Computed values

* decomposition of surface-bound HCOOH to surface-bound CHOH and oxygen adatom on Ni(111): rev-vdW-DF2 (remark: this method missed its lab check) energy barrier for the surface reaction from the adsorbed initial state 1.05 eV, energy of the activated complex relative to the reactant in the gas phase 0.39 eV
* monoclinic hafnium oxide, oxygen divacancy (V_O–V_O), in its lowest form at each charge: HSE06 (remark: the supercell may bias an open shell's anisotropy; not checked against measurements) rate of change of the formation energy with equibiaxial tensile strain in (001), charge +1, Fermi level at the top of the valence band 43 meV/%, strain sensitivity of the charged-state formation energy at the VBM, q = +1, uniaxial tensile stress along [100], signed per unit tensile strain 31 meV/%
* oxygen vacancy defect in a monoclinic-phase HfO2(010) capacitor with top and bottom TiN(001) electrodes and 3.7 more oxygen atoms per nm², 6.7 Å from the electrode's outer plane at interface 1, in the monoclinic HfO2, at a site bonded to 3 Hf, 9.4×10¹³ per cm²: LAK (remark: one site in one model; includes a wider rearrangement of the stack; a lone defect's would differ; not checked against measurements) E_form (EF = electrode Fermi level, μ referenced to molecular O2) 5.70 eV, E_scav of this O onto an interior N site of the electrode, that N pushed towards or into the interface (negative = favourable) 6.97 eV, O scavenging energy, site to pre-existing electrode N vacancy (negative if favorable) 1.52 eV, segregation energy of this site's O to the nearer interface (negative = segregation favored) 3.43 eV
* alpha-quartz SiO2 in P3221, C on Si's site next to interstitial Cu, charge 0, spin 1/2, about C2 symmetry, nucleus: Cu with 2 O at 1.78 Å and 1 C at 1.91 Å, part of the defect and with the most spin: PBEsol on HSE06 geometries (remark: transition-metal guests' couplings missed their lab check; much of the isotropic part may be the PAW potential's error; the orbital term is left out, and may be large) isotropic hyperfine coupling constant a_iso for ⁶³Cu -111 MHz
* Ru(cyclo[CH2CHCHCHCHCH]) on the Ru(0001) surface: rev-vdW-DF2 shortest ruthenium-ruthenium bond from adsorbate to surface 2.27 Å, nearest surface Ru distance from adsorbate C 2.19 Å, longest carbon-carbon bond length in the adsorbate 1.53 Å, length of the longest Ru-C bond within the adsorbed species 2.27 Å
* I⁻ formation from gas-phase CClI2⁻ by neutral loss of CClI: ωB97M-V//ωB97X-D3(BJ) (remark: not checked against measurements) dissociation energy at 0 K 1.06 eV
* 2H-MoSe2:V (P63/mmc, 12.5% Mo-site substitution, [V] = 2.0×10²¹ cm⁻³), bulk layered crystal, periodic array of neutral dopants, at the undoped r2SCAN+rVV10 lattice, no spin-orbit coupling: r2SCAN on r2SCAN+rVV10 geometries (remark: not checked against measurements; the sampled k-points may miss some valleys) EV − EF (undoped host with the same number of holes in jellium) 0.464 eV
* anatase (titanium dioxide), phosphorus replacing oxygen (P_O): r2SCAN with HSE06 band edges (remark: a charge may not be stable; a further charge may be stable; this method missed its lab check) q_min (lowest stable charge state) -1 e
* Si–H bond cleavage in SiH2F-H by H2O in aqueous solution, 3 further explicit waters, in pure water, associative path: r2SCAN-D4/SMD//B3LYP-D4 (remark: this method missed its lab check) complexation free energy at 25 °C (reactant complex minus separated reactants) 20.8 kJ/mol, free energy of intermediate 1 (adduct) at 25 °C with respect to the separated reactants 16.9 kJ/mol, Gibbs free energy of the second intermediate (adduct) relative to the separated reactants at 25 °C 51.7 kJ/mol, Gibbs energy of the third transition state relative to the separated reactants (Si-H breaks and H transfer, 25 °C) 51.1 kJ/mol, product-complex free energy at 25 °C, referenced to the free reactants -75.7 kJ/mol
* uncovered (111) face of rhodium, N atom (bonded to 2 N, and to Rh of the surface) of intact adsorbed benzotriazole, coverage 1.01 per nm²: RPBE ΔSCF on r2SCAN+rVV10 geometries (remark: not checked against measurements) core-level N 1s binding-energy shift (relative to N bonded to 2 N in gaseous benzotriazole, after adding the adsorbate-free surface's work function) -1.85 eV
* the gas-phase protolysis RhCl(PF3)2 + HCOOH → Rh(HCOO)(PF3)2 + HCl: PW6B95-D3(BJ)//ωB97X-D3(BJ) (remark: the same calculation in ωB97M-V missed its lab check on transition metals' reaction enthalpies) enthalpy change from reactants to products at 298 K -17.1 kJ/mol
* the gas-phase dissociative ionization e⁻ + ZrCl2(OH)2 → ZrCl(OH)2⁺ + Cl + 2 e⁻: PBE0-D3(BJ)//ωB97X-D3(BJ) (remark: not checked against measurements) Eth (thermochemical, 0 K) 11.86 eV
* P63mc 4H-SiC with 6.25% Te occupancy of the Si sublattice (3.0×10²¹ cm⁻³), periodic array of neutral dopants, site beside 4 C (quasi-cubic), at the undoped r2SCAN lattice, site symmetry m, no spin-orbit coupling: r²SCAN (remark: not checked against measurements; its carriers are neither clearly free nor bound) dopant-induced energy shift of the lowest-lying state split from the valence-band edge -0.209 eV, spectral weight (SW) of the lowest of the levels split from the top of the valence band 15 %, dopant-induced energy shift of the second-lowest-lying state split from the valence-band edge -0.121 eV, spectral weight of the second-lowest sublevel of the split valence band edge 76 %
* decomposition of surface-bound CH2NH to surface-bound CH2N and hydrogen adatom on Mo(110): optB88-vdW//rev-vdW-DF2 (remark: the same calculation in rev-vdW-DF2 missed its lab check) energy barrier for the surface reaction from the adsorbed initial state 0.97 eV, energy of the activated complex relative to the reactant in the gas phase -1.59 eV
* aqueous equilibrium [CoF3(H2O)2]⁻ ⇌ [CoF3(OH)]²⁻ + H2O + H⁺: ωB97M-V/C-PCM//B3LYP-D4 with no outer waters and a literature proton hydration energy (remark: the same calculation in ωB97M-V/SMD missed its lab check) −log₁₀ Ka (T = 25 °C) 12.5
* rutile SnO2 in P42/mnm, N on O's site, charge -1, no free-carrier scattering, averaged over directions: r2SCAN + T-matrix and Boltzmann transport (remark: this method missed its lab check on dopants that give free carriers; the defect's scattering is probably a little low) critical defect density nc for a 10% loss of lattice thermal conductivity (LTC) at 300 K 2e+20 cm^-3
* reaction of the silicon oxynitride model cluster Si(NHSiH3)(OSiH3)(OH)-OSiH3 with aqueous OH⁻ to break the Si–O bond, 3 further explicit waters, etchant at 1 mol/L, associative path: PBE0-D3(BJ)/SMD//B3LYP-D4 (remark: this method missed its lab check; the change with temperature is unreliable) log₁₀(k_TST/s⁻¹) per bond (80 °C, [etchant] = 1 M) 4.8
* bare NiAl(110), surface Al atom (bonded to 6 Ni and 3 Al, and to Cl of the adsorbate; 0.1 Å above the adsorbate-free surface's top heavy atom) beside intact adsorbed MoOCl4, coverage 1.08 per nm²: PBEsol ΔSCF on r2SCAN+rVV10 geometries (remark: its lab check passed, but had no case like this; may be in another magnetic state; at best metastable, as a reacted form is lower) Al 2p3/2 CLS relative to the substrate component 0.39 eV
* zinc-blende InAs in F-43m, Se on As's site, charge +1: PBEsol distance between Se and its 4 nearest In neighbours 2.76 Å
* fluorinated w-ZnO(10-10) (11.9 F/nm²), ligand transfer F* + AlCl2(CH3) → Cl* + AlFCl(CH3), which hands Cl to a top Zn atom (originally bonded to 4 F and 1 O), 1.34 nm² cell: transition-state theory on rev-vdW-DF2//r2SCAN+rVV10 (remark: r2SCAN+rVV10 missed its lab check on barriers; a higher saddle may lie on the way; a lower path may exist; the products lie above the transition state; the surface is metastable, as it has a lower form) log10 of the first-order rate constant in s⁻¹ for reaction of the adsorbed reactant at 150 °C 11.5, log10 of the first-order rate constant in s⁻¹ for reaction of the adsorbed reactant at 250 °C 11.7, log10 of the first-order rate constant in s⁻¹ for reaction of the adsorbed reactant at 350 °C 11.7
* orthorhombic tantalum(V) nitride, silicon replacing nitrogen (Si_N), on the 8f site with 4 Ta neighbours at a mean 2.12 Å: r2SCAN with HSE06 band edges (remark: a lower state may be missing; a charge may not be stable; this method missed its lab check) (5+/3+) CTL above the VBM 1.87 eV, (5+/3+) CTL below the CBM 0.40 eV
* one Co atom on free-standing monolayer 1H-MoTe2 with one Mo vacancy: RPBE on r2SCAN+rVV10 geometries (remark: the same calculation in r2SCAN+rVV10 missed its lab check) Eb at the lowest-energy site, relative to the free atom (positive = bound) 6.23 eV, ΔE at the most stable site, relative to an adatom on the defect-free sheet -4.60 eV
* InGaZnO4 in a low-density amorphous state at 4.75 g/cm³, O atom (bonded to 2 In and 1 Zn; 2.55 Å from the defect) at interstitial H (charge -1; as a hydroxyl; nearest metals Zn at 2.4 Å, In at 2.7 Å, In at 2.8 Å, Zn at 2.9 Å and In at 2.9 Å): LAK on r2SCAN geometries (remark: such values missed their lab check; a learned potential made the glass; metals trap two of the electrons, and in HSE06 such forms are almost never as stable as charge +1; includes a lasting rearrangement of the glass) ¹⁷O NMR quadrupolar coupling parameter C_Q 5.02 MHz
* gaseous SBr, name: sulfur monobromide: ωB97M-V without VV10//ωB97X-D3(BJ) μ_tot 0.36 D